Calculated properties

DD-RSH-CAM run on orthorhombic Ca2GeO4 (Pnma, no. 62), interstitial Ge (remark: further charges may be stable) finished: transition level ε(4+/2+) measured from the VBM = 3.63 eV, transition level ε(4+/2+) measured down from the CBM = 4.06 eV, transition level ε(2+/+) measured from the VBM = 4.80 eV, transition level ε(2+/+) measured down from the CBM = 2.89 eV, transition level ε(+/0) measured from the VBM = 5.56 eV, transition level ε(+/0) measured down from the CBM = 2.13 eV
DD-RSH-CAM run on ilmenite-type CaSnO3, Sn-on-Ca antisite defect (remark: further charges may be stable) finished: transition level ε(2+/0) measured from the VBM = 4.43 eV, transition level ε(2+/0) measured down from the CBM = 1.89 eV